DFT results

[HSE06 hybrid DFT] wurtzite indium antimonide (P6_3mc, hexagonal), +1.12% shear strain between [11-20] and [0001]: calculated min. direct gap = 0.330 eV; vs measured: unstrained InSb (sphalerite, F-43m): band gap 0.18 eV (at Γ)
[r²SCAN+D3(BJ)] MgSbSe3 (R-3, rhombohedral): hole effective mass mh* harmonically averaged over directions = 0.939 mₑ
[r2SCAN meta-GGA] Bi8Te3 (R-3m, rhombohedral), -1.5% biaxial strain in the (0001) plane, other dimensions held: E(ε) − E(0) = 4.964 meV/atom, direction-averaged in-plane stress σip (positive for tension) = -1.490 GPa
[HSE06 hybrid DFT] Sc3As2Se (P-3m1, trigonal) (remark: doubtful: it includes the strain energy of another functional's geometry): E_form = -1.72 eV/atom
[r2SCAN meta-GGA] Ti2AlSi2 (Immm, orthorhombic): crystal density = 3.981 g cm⁻³, ⟨dNN⟩ = 2.472 Å, lattice parameter a = 3.814 Å, b = 5.362 Å, lattice parameter c = 7.296 Å, ⟨d⟩ from the Ti site to its 15 NNs = 2.954 Å
[HSE06+D3] C8O4Te2 (Pnnm, orthorhombic): calculated min. direct gap = 1.630 eV
[DFT-LDA] LaPt2Al2 (P4/nmm, tetragonal) (remark: doubtful: it includes the strain energy of another functional's geometry): E_form = -1.08 eV/atom
[r2SCAN meta-GGA] SnSSe (I2_12_12_1, orthorhombic): conduction-band effective mass = 0.31 mₑ